First-principles data

| Crystal | Symmetry | System | Theory | Remark | Hole conductivity effective mass (directional harmonic mean) [m0] |
|---|---|---|---|---|---|
| HfLi2O6W | C2 | +0.8% [001] uniaxial strain | PBE | doubtful | 2.422 |